Within DFT (r2SCAN), the (10-10) surface of LiMg6 (R-3) is found to have a specific surface energy of 0.71 J/m^2.

Within DFT (r2SCAN), a (1 1 2)-oriented K$_4$ReO$_5$ surface (I4) (remark: perhaps lowered by a distortion) is found to have a specific surface energy of 0.34 J/m^2.